Simulation summary

monoclinic CaGeLi₂O₃S [Cm, monoclinic], antimony substituting for germanium, 1 in every 4 substituted by DFT (PBEsol) -> net spin moment of the cell 0.999 μB, largest spin moment on one atom 0.190 μB
spinel tritin tetranitride [Fd-3m, cubic], neutral tin-site vacancy (4-fold site), calculated in a cell of 28 atoms by DFT (PBEsol) -> net spin moment of the cell 3.999 μB, largest spin moment on one atom 0.519 μB
K2S3 [Cmc21], (100) surface, 14.7 Å film by DFT (PBE) -> electron affinity 3.41 eV
FeTi2S4 [C2/m], (001) surface, 10.1 Å film by AM05 (remark: doubtful: it includes the strain energy of another functional's geometry) -> surface energy 1.64 J/m²
rhombohedral C₂HfZr [R-3m, rhombohedral], oxygen substituting for carbon, 1 in every 14 substituted by AM05 (remark: doubtful: it includes the strain energy of another functional's geometry) -> substitution energy -4.27 eV
Ge2N2O [Cmc21], (110) surface, 4.9 Å film by DFT-LDA -> ionization potential 6.75 eV
rhombohedral Ge₂Hf₂NiPt [R3m, rhombohedral] by SevenNet-0 (machine-learned potential) -> energy of formation -0.82 eV per atom
InGaTe2 [R-3m], (11-20) surface, 6.3 Å film by r²SCAN+SOC -> density of states within about 0.2 eV of the Fermi level 0.247 states/eV per atom